Mo5Se9Te (Cm), two-dimensional crystal, 1 layer by HSE06+D3(BJ) (remark: doubtful) => electron affinity (EA) 3.8 eV
(001) CaSr4O5 surface (I4/m), 7.6 Å film by r2SCAN => electron affinity (EA) 0.9 eV
(100) Be2CaN2 surface (I4/mcm), 5.5 Å film by r²SCAN+D4 => electron affinity (EA) 2.6 eV
ScBr3, Se substituting for Br in a sheet, 16.7% Se by sX-LDA => electron affinity (EA) 6.0 eV